Computed values

1. Mg5ZnO6 (P-4m2, tetragonal), P substituting for O (P_{O}) (site 1 of 3), 1 of 12 replaced: r2SCANh calculated largest gap near E_F 1.525 eV, calculated highest occupied to lowest unoccupied eigenvalue gap 1.525 eV, total spin moment per cell 1 μB, maximum local spin moment 0.347 μB